DFT results

PBEsol + Boltzmann transport with a constant mean free path predicts that V2Al5Ge5 [Cmcm] (r2SCAN structure, axes a < c < b) (remark: not checked against measurements) has a [ρ(B) − ρ(0)]/ρ(0) (orbital, B ⊥ J, mean of three axes, Bλ = 100 T nm) of 2.4 %, a [ρ(B) − ρ(0)]/ρ(0) (orbital, B ⊥ J, mean of three axes, Bλ = 1000 T nm) of 58 %, a three-axis-averaged longitudinal orbital magnetoresistance at Bλ = 100 T·nm of 0.80 % and a three-axis-averaged longitudinal orbital magnetoresistance at Bλ = 1000 T·nm of 13 %. optB88-vdW//rev-vdW-DF2 predicts that the decomposition of surface-bound CH3CHCH to surface-bound CH3CCH and hydrogen adatom on Mo(110) (remark: not checked against measurements) has a reaction energy E_rxn, non-interacting separate adsorbates of -1.16 eV. DFT-r2SCAN gives a Zn atom (bonded to 4 O; 3.81 Å from the defect) at an O vacancy (charge 0; the missing O was bonded to 1 In, 2 Ga and 1 Zn; nearest metals In at 1.7 Å, Ga at 2.0 Å, Zn at 2.1 Å, Ga at 2.2 Å and In at 3.7 Å) in amorphous indium gallium zinc oxide with an atomic ratio of In:Ga:Zn = 3:1:2 (remark: such values missed their lab check; a learned potential made the glass; it may ionize in a larger cell) a C_Q (e²qQ/h) of ⁶⁷Zn of 11.0 MHz and an EFG asymmetry parameter η of 0.13. a collision-limit estimate on CCSD(T)//PBE0-D3(BJ) gives the gas-phase reaction AlH2(NHMe) → AlH2 + NHMe (remark: not checked against measurements) a maximum possible log10 k∞ at 200 °C, k∞ in s⁻¹ of -28.5, a maximum possible log10 k∞ at 300 °C, k∞ in s⁻¹ of -20.3 and a maximum possible log10 k∞ at 400 °C, k∞ in s⁻¹ of -14.5. HSE06-D3(BJ)//r2SCAN+rVV10 gives the reaction AlBr3* → Al vacancy + AlBr3(g) at a top Al atom (originally bonded to 2 O and 2 F) on amorphous Al2O3 with 7.2 F per nm² (1.11 nm² cell) (remark: not checked against measurements; a state may be metastable; one patch of a glass that a learned potential made; the surface is metastable, as it has a lower form) an energy to desorb the etch product of 2.05 eV. scalar-relativistic PBE0 predicts that an isolated neutral Li–Ru atom pair (lowest electronic state found, head-on collision, by centre-of-mass energy) (remark: not checked against measurements) has a distance of closest approach r0 at E = 1000 eV of 0.3198 Å and a distance of closest approach r0 at E = 3000 eV of 0.1861 Å. transition-state theory on optB88-vdW//r2SCAN+rVV10 gives methoxo(methyl)bis(methylcyclopentadienyl)hafnium adsorbed on a full inhibitor layer of trimethoxy(propyl)silane (bound by Si(nPr)(OMe)3 + H* → SiC5H13O2* + CH4O; 2.8 per nm²) on a-SiO2 with a surface OH coverage of 4.1 per nm² (1.45 nm² cell) (remark: not checked against measurements; one patch of a glass that a learned potential made; the slab has a lower form; with estimated vibrations) a lg(k_des/s⁻¹), molecular desorption, T = 150 °C of 8.2, a lg(k_des/s⁻¹), molecular desorption, T = 250 °C of 10.3 and a lg(k_des/s⁻¹), molecular desorption, T = 350 °C of 11.6. rev-vdW-DF2 predicts that Rh(acac)3 adsorbed on Si-precovered Rh(111) (15.9 Si/nm²) (1.57 nm² cell, acac: acetylacetonate) (remark: this method missed its lab check on clean surfaces; it binds differently on the clean surface) has a shift in adsorption energy vs. the clean surface (positive if weaker) of 1.79 eV.